DFT results

| crystal | space group | method | formation energy [eV per atom] |
|---|---|---|---|
| Co2Ni8OsPt9 | I4/m | r²SCAN | -0.1 |